Simulation summary

DFT-r2SCAN predicts that hydrogen interstitial (H_i) in a-In-Sn-Zn-O with In:Sn:Zn = 4:1:1 (N = 150 atoms, sample 1, E_F − E_CBM = 0, with respect to ½H2) (remark: a learned potential made the glass; not checked against measurements) has a min. E_f over sites (charge state +1) of -1.54 eV and a lowest formation energy over sites at charge -1, considering only hydride configurations at -1 of 1.11 eV.